r2SCAN gives LuCoGe (Pnma) an average Lu Bader charge of 1.57 e, an average Co Bader charge of -0.56 e and an average Ge Bader charge of -1.01 e. r2SCAN+rVV10 predicts that C6H7Br4NTi (P21/c) has an average N Bader charge of -1.39 e, an average H Bader charge of 0.08 e, an average Ti Bader charge of 1.93 e, an average C Bader charge of 0.16 e and an average Br Bader charge of -0.51 e. r2SCAN+rVV10 predicts that C2H6ClN5O4 (P-1) has an average C Bader charge of 1.73 e, an average H Bader charge of 0.51 e, an average O Bader charge of -1.06 e, an average N Bader charge of -1.12 e and an average Cl Bader charge of 3.33 e. r2SCAN+rVV10 gives Na2SrCeCl8 (P2/m) an average Na Bader charge of 0.89 e, an average Sr Bader charge of 1.64 e, an average Ce Bader charge of 2.23 e and an average Cl Bader charge of -0.71 e.